With r2SCAN, we obtain for tungsten (W) (#229) (remark: not checked against measurements) a W Frenkel defect formation energy per pair, non-interacting limit of 14.33 eV.